When the Li_Zn-F_i associate in InGaZnO4 in P2/m (S = 3/2 center in charge state +1, symmetry close to C1, host with ordered rows of Ga and Zn) is calculated with DD-PBE0 on HSE06 geometries, the combined contribution of all fluorine atoms to the net spin magnetisation is 0.05 electrons, the combined contribution of all gallium atoms to the net spin magnetisation is -0.05 electrons, the combined contribution of all indium atoms to the net spin magnetisation is -0.01 electrons, the combined contribution of all lithium atoms to the net spin magnetisation is 0.00 electrons, the combined contribution of all oxygen atoms to the net spin magnetisation is 2.97 electrons and the combined contribution of all zinc atoms to the net spin magnetisation is 0.04 electrons.
We ran PBEsol on HSE06 geometries on F on O's site next to Ti on Hf's site in HfZrO4 in Pc (polar orthorhombic phase, Hf and Zr in alternate (001) planes, charge +2, spin 1/2, on the O site with 1 Hf and 2 Zr at a mean 2.11 Å, about C1 symmetry) and found that its combined contribution of all fluorine atoms to the net spin magnetisation is 0.00 electrons, its combined contribution of all hafnium atoms to the net spin magnetisation is 0.00 electrons, its combined contribution of all oxygen atoms to the net spin magnetisation is 1.04 electrons, its combined contribution of all titanium atoms to the net spin magnetisation is -0.03 electrons and its combined contribution of all zirconium atoms to the net spin magnetisation is -0.01 electrons.
We ran PBEsol on HSE06 geometries on the F_O-Sr_Hf associate in HfO2 in Pca2_1 (0 charge state, spin-1/2, at the O site with 3 Hf neighbors at an average distance of 2.10 Å, near-C1 symmetry) (remark: this charge is never the stable one; the electron may be partly the host's own) and found that its combined contribution of all fluorine atoms to the net spin magnetisation is 0.00 electrons, its combined contribution of all hafnium atoms to the net spin magnetisation is -0.01 electrons, its combined contribution of all oxygen atoms to the net spin magnetisation is 0.99 electrons and its combined contribution of all strontium atoms to the net spin magnetisation is 0.02 electrons.
When the F_O-Ga_Zr associate in baddeleyite (ZrO2) (-1 charge state, spin-1/2, at the O site with 3 Zr neighbors at an average distance of 2.09 Å, near-C1 symmetry) is calculated with r2SCAN on HSE06 geometries (remark: this charge is never the stable one), the combined contribution of all fluorine atoms to the net spin magnetisation is 0.04 electrons, the combined contribution of all gallium atoms to the net spin magnetisation is 0.47 electrons, the combined contribution of all oxygen atoms to the net spin magnetisation is 0.33 electrons and the combined contribution of all zirconium atoms to the net spin magnetisation is 0.15 electrons.
We ran DD-PBE0 on HSE06 geometries on the F_O-Sc_Mg associate in rock-salt MgO (defect charge 0, total spin 1, approximate point group Cs) (remark: the ground state is unsure) and found that its combined contribution of all fluorine atoms to the net spin magnetisation is 0.17 electrons, its combined contribution of all magnesium atoms to the net spin magnetisation is 0.51 electrons, its combined contribution of all oxygen atoms to the net spin magnetisation is 0.37 electrons and its combined contribution of all scandium atoms to the net spin magnetisation is 0.95 electrons.
We ran HSE06 hybrid DFT on the F_O-Ti_Hf associate in zircon-type HfSiO4 (charge state 0, total spin 1/2, point group approx. Cs) and found that its combined contribution of all fluorine atoms to the net spin magnetisation is 0.02 electrons, its combined contribution of all hafnium atoms to the net spin magnetisation is 0.01 electrons, its combined contribution of all oxygen atoms to the net spin magnetisation is 0.05 electrons, its combined contribution of all silicon atoms to the net spin magnetisation is 0.00 electrons and its combined contribution of all titanium atoms to the net spin magnetisation is 0.92 electrons.